(001) Ac5SnTe4 surface (I4/m) by RPBE => adsorption energy of atomic hydrogen at the GGA-RPBE level 0.26 eV, OH adsorption energy using the revised PBE functional of Hammer, Hansen and Nørskov -1.34 eV, RPBE adsorption energy difference ΔE_H − ΔE_OH 1.60 eV
Y3Ag (Pnma) by r²SCAN => compression modulus 47 GPa
Mn3Pd5 (Cmmm) by PBEsol => ΔHf -0.20 eV atom⁻¹
YNi3P2 (C2/m) by r²SCAN => net spin moment 0.00 μB/atom
rock-salt HoTe (Fm-3m), no spin by r²SCAN+rVV10 => ΔHf -1.50 eV atom⁻¹
Sr3Ga2As4 (C2/c) by r²SCAN+rVV10 => theoretical density 4.85 g cm⁻³, energy above the lowest-energy combination of other phases -8 meV atom⁻¹, cohesive energy (E_coh) 3.74 eV atom⁻¹; vs experiment: density 4.847 g/cm³ (single crystal, 200 K, calculated from X-ray cell)
SbSiTe3 (R-3), Sb vacancy by the study of a defect (r²SCAN+rVV10, against HSE06's band edges) => formation energy of the defect with the Fermi level at mid-gap, under growth conditions that favour it -0.23 eV
Hg2TeBr3 (P2_1/c) by r²SCAN+D4 => theoretical density 6.76 g cm⁻³, energy above the lowest-energy combination of other phases 0 meV atom⁻¹
Al4AsP3 (Amm2) by r²SCAN+rVV10 => shear elastic modulus 49 GPa, elastic modulus (E) 125 GPa
FeAlSi2 (Cmcm) by PBEsol => calculated band-gap energy 0.00 eV
BaMn3O6 (P2_1/c) by r²SCAN+U => compression modulus 95 GPa
(110) Zn4Te3Se surface (P-43m) by r²SCAN+rVV10 => semilocal EA 3.80 eV, semilocal IP 5.44 eV